DFT results

| crystal | case | method | remark | result |
|---|---|---|---|---|
| SiO2(101) surface in the α-cristobalite phase with a silanol number of 4.9 OH/nm² (single silanols) | etch step (*CH2)(*O)2SiF + HF(g) + NH3(g) → (*CH2)(*O)SiF2 + *OH + NH3(g) (HF breaking the Si-O back bond, with NH3 as the proton's relay; CH2 in place of one of the site's O neighbours), 1.63 nm² slab model | r²SCAN+rVV10 | this method missed its lab check on barriers; a higher saddle may lie on the way; a proton is already shared or passed in the adsorbed state | activation barrier (from the adsorbed state) 1.37 eV |
| a-Si3N4 with 4.3 NH2/nm² and 4.3 NH/nm² | etch step (*N)SiF3 + H2O(g) → *NH + SiF3(OH)(g) (H2O breaking the last Si-N back bond; once the site has reacted with 2 HF), four-coordinate Si site, Si-F = 1.58/1.58/1.58 Å and Si-N = 1.67 Å in the initial state, 1.67 Å bond dissociates, 1.16 nm² periodic cell | rev-vdW-DF2//r²SCAN+rVV10 | r2SCAN+rVV10 missed its lab check on barriers; a lower path may exist; its edge-sharing tetrahedra may be unusually reactive; one patch of a glass that a learned potential made; one site of one small amorphous model; the surface is metastable, as it has a lower form | activation barrier (from the adsorbed state) 1.26 eV; transition-state energy (relative to the separated reactants) 0.84 eV; reverse barrier (from the adsorbed products) 1.56 eV |
| H-terminated Ge(100)-(2×1), one H per dimer atom | etch step (*Ge)2GeBr2 + Br(g) → (*Ge)GeBr3 + *Ge• (Br• breaking the Ge-Ge back bond; once the site has reacted with 1 HBr), A = 1.28 nm² per surface cell | HSE06-D3(BJ)//r²SCAN+rVV10 | this method missed its lab check on barriers; a barrierless path may exist; its electronic state is in doubt; semilocal DFT tends to lower or remove radicals' barriers; the path was followed in a higher electronic state; the saddle covers only part of the step | activation barrier (from the adsorbed state) 0.03 eV; reverse barrier 0.37 eV; overall barrier (largest rise from any state to a later one) 0.03 eV |
| Si0.5Ge0.5(100)-(2×1), with one H on each dimer atom | etch step (*Si)SiH3 → *SiH + SiH2(g) (SiH2 leaving; once the site has reacted with 2 H2), at the Si that starts bonded to H at 1.48, H at 1.49, H at 1.49 and Si at 2.35 Å, whose 1.48 Å bond breaks, whose 2.35 Å bond breaks, 1.22 nm² cell | HSE06-D3(BJ)//r²SCAN+rVV10 | r2SCAN+rVV10 missed its lab check on barriers; a lower path may exist; may include the relief of strain in an etched pit; no saddle was found; one random arrangement of the alloy | activation barrier 2.91 eV |
| TiN(111), with a full layer of NH in the places of the next N | reaction N-H* + SiH2Cl2 → N-SiH2Cl* + HCl (first ligand exchange), 0.93 nm² cell | RPBE//r²SCAN+rVV10 | r2SCAN+rVV10 missed its lab check on barriers | activation barrier (largest rise from a minimum to a saddle) 0.92 eV; transition-state energy (relative to the separated reactants) 1.13 eV; reverse barrier (largest rise from a minimum to a saddle) 0.89 eV; overall barrier (largest rise from any state to a later one, desorption included) 1.13 eV |
| hydroxylated α-Al2O3(0001), with 15.3 bridging OH per nm² | reaction O-H* + Al(iBu)3 → O-Al(iBu)2* + isobutane (first ligand exchange), 1.37 nm² cell | rev-vdW-DF2//r²SCAN+rVV10 | r2SCAN+rVV10 missed its lab check on barriers | activation barrier (from the adsorbed state) 0.78 eV; transition-state energy (relative to the separated reactants) -0.81 eV; reverse barrier (from the adsorbed products) 2.30 eV; overall barrier (largest rise from any state to a later one, desorption included) 0.78 eV |
| clean Si(111) 2×2 surface with Si adatoms | reaction PCl3(g) → PCl2* + Cl* (dissociative adsorption; PCl2 goes to the Si adatom and Cl to the Si rest atom) at an adatom and the nearest rest atom (bare Si and bare Si), lateral cell area of 1.54 nm² | r²SCAN+rVV10 | this method missed its lab check on barriers | activation barrier (from the adsorbed state) 0.21 eV; transition-state energy (relative to the separated reactants) -0.34 eV; reverse barrier 2.39 eV; overall barrier (largest rise from any state to a later one) 0.21 eV |
| hydroxylated monoclinic HfO2(-111), with 2.3 terminal OH and 2.3 bridging OH per nm² | reaction O-H* + Ga(NMe2)3 → O-Ga(NMe2)2* + HNMe2 (first ligand exchange), 1.31 nm² cell | rev-vdW-DF2//r²SCAN+rVV10 | r2SCAN+rVV10 missed its lab check on barriers; the reference surface relaxed to a lower form; the surface rearranged as it relaxed | activation barrier (from the adsorbed state) 0.49 eV; transition-state energy (relative to the separated reactants) -2.18 eV; reverse barrier (from the adsorbed products) 1.00 eV; overall barrier (largest rise from any state to a later one, desorption included) 0.73 eV |
| amorphous InGaZnO4 with a surface OH density of 6.9 nm⁻² | reaction OH* + EtOH → OEt* + H2O (surface group's replacement), lateral cell size 1.16 nm² | RPBE//r²SCAN+rVV10 | not checked against measurements; one patch of a glass that a learned potential made; the barrier may be largely the molecule's release from another site | activation barrier (from the adsorbed state) 0.45 eV; transition-state energy (relative to the separated reactants) 0.74 eV; reverse barrier (from the adsorbed products) 0.36 eV; overall barrier (largest rise from any state to a later one, desorption included) 0.74 eV |